Calculated properties

We ran DFT-PBEsol on Pb(Ru) in RuSn2 intermetallic (space group No. 140) (1 of 8 replaced) and found that its energy of substitution is 1.7 eV.

We ran rev-vdW-DF2 on Pb(Sn) in AgInSnTe4 (silver indium tin telluride) (space group No. 82) (1 of 5 replaced) (remark: doubtful: it includes the strain energy of another functional's geometry) and found that its energy of substitution is 0.5 eV.

We ran DFT-HSE06 on Ag(Al) in Ti2AlC MAX phase (space group No. 194) (1 of 8 replaced) and found that its energy of substitution is 1.5 eV.

When Se substituting for O (site 1 of 2) in Nb4O5 (space group P42/nmc) (1 in 20) is calculated with DFT-HSE06, the energy of substitution is 5.6 eV.

When In(Al) in Hf3AlN (hafnium aluminum nitride) (space group No. 63) (1 of 6 replaced) is calculated with PET-OMat-S (machine-learned potential), the energy of substitution is 0.7 eV.

We ran PET-OMat-S (machine-learned potential) on P substituting for Se (site 1 of 2) in Y4AsSe3 (space group I4/mmm) (1 in 12) and found that its energy of substitution is -0.2 eV.

When Cd(Zn) (next to 4 Te) in ordered Hg0.5Zn0.5S0.25Te0.75 (space group No. 8) (1 of 8 replaced) is calculated with DFT-r2SCAN, the energy of substitution is 0.2 eV.

When Nb(Sc) in ScCuGa2 intermetallic (space group No. 123) (1 of 8 replaced) is calculated with BEEF-vdW (remark: doubtful: it includes the strain energy of another functional's geometry), the energy of substitution is 0.5 eV.

When Mn(Ru) in TaRuPd2 intermetallic (space group No. 123) (1 of 8 replaced) is calculated with DFT-HSE06 (remark: doubtful: it includes the strain energy of another functional's geometry), the energy of substitution is -0.1 eV.

When Se(Cl) (2-fold site) in H4CdCN2OCl2 (space group No. 2) (1 of 8 replaced) is calculated with r2SCAN+rVV10, the energy of substitution is 2.9 eV.

We ran PET-OMAD-S (machine-learned potential) on Pt(Au) in L10 AuCu (1 of 16 replaced) and found that its energy of substitution is -0.3 eV.

We ran DFT-PBEsol on Hf(Ta) (site 3 of 4) in Ta2WAlC2 (tantalum tungsten aluminum carbide) (space group No. 156) (1 of 16 replaced) (remark: doubtful: the cells may differ in a second way, such as a distortion that only some of them made, so their differences needn't come from the stated change) and found that its energy of substitution is -0.6 eV.